DFT results

Nb3Si5As (space group C2)
functional: r2SCAN+rVV10
ρ_calc: 6.19 g cm⁻³
decomposition energy ΔEd (compound minus competing phases): 80 meV atom⁻¹
atomisation energy per atom: 5.79 eV/atom
density of states at the Fermi energy: 0.27 per eV per atom

Mn2Nb3Si3 (space group Cmcm, orthorhombic)
functional: DFT (r2SCAN)
ρ_calc: 6.73 g cm⁻³
decomposition energy ΔEd (compound minus competing phases): 65 meV atom⁻¹
atomisation energy per atom: 5.53 eV/atom
density of states at the Fermi energy: 0.51 per eV per atom

Ac2C2N (space group C2/m, monoclinic)
functional: r2SCAN+rVV10
ρ_calc: 8.23 g cm⁻³
decomposition energy ΔEd (compound minus competing phases): 64 meV atom⁻¹
atomisation energy per atom: 6.21 eV/atom
density of states at the Fermi energy: 0.22 per eV per atom

W3Be2P4N12 (space group Cmcm, orthorhombic)
functional: r2SCAN+rVV10
ρ_calc: 7.03 g cm⁻³
decomposition energy ΔEd (compound minus competing phases): -65 meV atom⁻¹
atomisation energy per atom: 5.86 eV/atom

LiMgCd3InO6 (space group Fdd2)
functional: DFT (r2SCAN)
ρ_calc: 6.83 g cm⁻³
decomposition energy ΔEd (compound minus competing phases): 38 meV atom⁻¹
atomisation energy per atom: 3.89 eV/atom

Mg2Cd15Al2Si6O32 (space group P-1)
functional: DFT (r2SCAN)
ρ_calc: 5.59 g cm⁻³
decomposition energy ΔEd (compound minus competing phases): 51 meV atom⁻¹
atomisation energy per atom: 4.67 eV/atom

Al2SiO2N2 (space group P4122)
functional: DFT (r2SCAN)
ρ_calc: 3.83 g cm⁻³
decomposition energy ΔEd (compound minus competing phases): 182 meV atom⁻¹
atomisation energy per atom: 6.00 eV/atom
experiment: Al2SiO2N2 (phase not stated): density = 3.1 g/cm³

Rh2BaP4 (space group Fddd, orthorhombic)
functional: DFT (r2SCAN)
ρ_calc: 5.90 g cm⁻³
atomisation energy per atom: 4.62 eV/atom
density of states at the Fermi energy: 0.475 per eV per atom

K6PdPt(HSO3)2(SO3)2Cl4 (space group P1)
functional: DFT (r2SCAN)
ρ_calc: 3.00 g cm⁻³
decomposition energy ΔEd (compound minus competing phases): 60 meV atom⁻¹
atomisation energy per atom: 3.95 eV/atom

TiNiTeO6 (space group P-31c, trigonal)
functional: r2SCAN+U
ρ_calc: 5.56 g cm⁻³
decomposition energy ΔEd (compound minus competing phases): 56 meV atom⁻¹

Cu2AlTe3 (space group Imm2)
functional: DFT (r2SCAN)
ρ_calc: 5.59 g cm⁻³
decomposition energy ΔEd (compound minus competing phases): 2 meV atom⁻¹
atomisation energy per atom: 3.34 eV/atom
density of states at the Fermi energy: 0.48 per eV per atom

Bi4TeI (space group P-3m1, trigonal)
functional: r2SCAN+rVV10
ρ_calc: 8.10 g cm⁻³
decomposition energy ΔEd (compound minus competing phases): 20 meV atom⁻¹
atomisation energy per atom: 2.54 eV/atom
density of states at the Fermi energy: 0.08 per eV per atom

GaOF (space group I-42d, tetragonal), no spin
functional: r2SCAN+rVV10
ρ_calc: 5.42 g cm⁻³
atomisation energy per atom: 4.71 eV/atom

Ti4Cd2Mg6O7 (space group P-3m1, trigonal)
functional: DFT (r2SCAN)
ρ_calc: 5.01 g cm⁻³
decomposition energy ΔEd (compound minus competing phases): 33 meV atom⁻¹
atomisation energy per atom: 4.86 eV/atom
density of states at the Fermi energy: 0.10 per eV per atom

Sc13N15 (space group P4/nmm, tetragonal)
functional: DFT (r2SCAN)
ρ_calc: 3.96 g cm⁻³
decomposition energy ΔEd (compound minus competing phases): 25 meV atom⁻¹
atomisation energy per atom: 6.44 eV/atom

La6TaO12 (space group R-3)
functional: DFT (r2SCAN)
ρ_calc: 6.56 g cm⁻³
decomposition energy ΔEd (compound minus competing phases): 50 meV atom⁻¹
atomisation energy per atom: 6.98 eV/atom
density of states at the Fermi energy: 0.52 per eV per atom